- Rb2TaNiS4 [Fddd]: r²SCAN+rVV10 formation energy relative to the convex hull 27 meV atom⁻¹, cohesion energy 4.63 eV per atom, mass density 4.11 g/cm³, formation energy E_f calculated with spin–orbit coupling (SOC) -1.229 eV per atom